Simulation summary

| Compound | Symmetry | Theory | Formation energy [eV/atom] |
|---|---|---|---|
| NaClF6 | R-3m, No. 166 | DFT (r2SCAN) | -1.14 |
| LiPd2Sb | Fm-3m | DFT (r2SCAN) | -0.62 |